Computed values

With r²SCAN, we obtain for the La-Pt-Au-Ga compound LaPtAuGa2 (space group #129) an electron–phonon coupling constant λ of 0.70, a percentage of the electron-phonon coupling constant λ from the three lowest branches of 33 %, a superconducting transition temperature of 2.1 K, a superconducting critical temperature Tc (anisotropic calculation) of 2.1 K, a superconducting transition temperature from the McMillan formula of 2.3 K and a superconducting transition temperature from the Allen–Dynes formula of 2.4 K.
With r²SCAN, we obtain for Ca(N3)2 (space group #70) a Fröhlich coupling constant α for electrons of 3.42, an electron polaron binding energy Ep of 160 meV, a polaron-renormalized electron effective mass of 1.9 m₀ and an effective LO phonon energy ħω_LO of 45 meV.
Calculations on the copper scandium selenide CuScSe2 (space group #12) with r²SCAN yield a ΔEf of -1.3 eV per atom.
With r²SCAN, we obtain for BaCu2S2 (space group I4/mmm) an rms displacement of Ba along c at 298 K of 0.124 Å, a Ba RMS displacement ⊥ c at 298 K of 0.100 Å, an rms displacement of Cu along c at 298 K of 0.133 Å, a Cu RMS displacement ⊥ c at 298 K of 0.135 Å, an rms displacement of S along c at 298 K of 0.096 Å and a S RMS displacement ⊥ c at 298 K of 0.096 Å.
With HSE06+SOC, we obtain for holes in moganite (SiO2) (remark: The holes are so heavy that they may hop rather than move in bands, which the calculation assumes) a S at carrier concentration 1e+18 cm⁻³ and T = 900 K of 881 μV/K, a S at carrier concentration 1e+19 cm⁻³ and T = 900 K of 683 μV/K, a S at carrier concentration 1e+20 cm⁻³ and T = 900 K of 484 μV/K and a S at carrier concentration 1e+21 cm⁻³ and T = 900 K of 286 μV/K.
Calculations on Hg2SnSiAs4 (space group #82) with r²SCAN+rVV10 yield an rms atomic displacement of mercury per Cartesian direction at 298 K of 0.174 Å, an rms atomic displacement of tin per Cartesian direction at 298 K of 0.108 Å, an rms atomic displacement of silicon per Cartesian direction at 298 K of 0.100 Å and an rms atomic displacement of arsenic per Cartesian direction at 298 K of 0.117 Å.
Calculations on electrons in CdGaPS (space group R3m) with HSE06+SOC yield a S at carrier concentration 1e+18 cm⁻³ and T = 300 K of -240 μV/K, a S at carrier concentration 1e+19 cm⁻³ and T = 300 K of -86 μV/K and a S at carrier concentration 1e+20 cm⁻³ and T = 300 K of -24 μV/K.
With HSE06+SOC, we obtain for free carriers (electrons) in AgGaGeSe4 (space group #82) a S at carrier concentration 1e+18 cm⁻³ and T = 600 K of -418 μV/K, a S at carrier concentration 1e+19 cm⁻³ and T = 600 K of -234 μV/K, a S at carrier concentration 1e+20 cm⁻³ and T = 600 K of -131 μV/K and a S at carrier concentration 1e+21 cm⁻³ and T = 600 K of -83 μV/K.